DFT results

When an interstitial Ni atom in amorphous hydrogenated silicon carbonitride, a-SiCN:H, containing 39 at.% H (charge state 0, averaged over the lowest-energy site in each cell) is calculated with r2SCAN meta-GGA (remark: this method missed its lab check; the glass is a bond-switching model), the NN distance around Ni is 1.68 Å.